{"formula": "La5O2NS4", "sg": "C2/m", "xc": "DFT-HSE06", "calculated least direct gap [eV]": 2.78, "calculated band gap with spin-orbit coupling [eV]": 2.29, "density [g/cm³]": 5.46, "energy above competing phases [meV/atom]": 5}
{"formula": "CaCdW2O8", "sg": "I-4", "xc": "DFT-HSE06", "calculated least direct gap [eV]": 4.78}